Cs2HfBr6 [P-3m1]
functional: DFT-PBEsol
mean atomic volume: 34.5 Å^3/atom

TiSiC₂ [R3m]
functional: r²SCAN-L
mean atomic volume: 11.7 Å^3/atom